First-principles data

PBEsol on HSE06 geometries run on β-Ga2O3 (C2/m), Re on Ga's site, charge +2, spin 1, on the Ga site with 6 O at a mean 2.00 Å, about C1 symmetry, nucleus: Ga with 4 O at 1.82 to 1.87 Å, 3.4 Å from the atom with the most spin finished: ⁶⁹Ga quadrupole coupling constant = 20.2 MHz, Voronoi spin population of the atom = 0.009 electrons
r²SCAN on HSE06 geometries run on wurtzite GaN, substitutional manganese impurity at the gallium site next to a substitutional boron impurity at the gallium site, charge 0, spin 2, about C1 symmetry, nucleus: Ga with 4 N at 1.92 to 1.95 Å, 3.2 Å from the atom with the most spin finished: ⁶⁹Ga quadrupole coupling constant = 1.14 MHz, Voronoi spin population of the atom = 0.010 electrons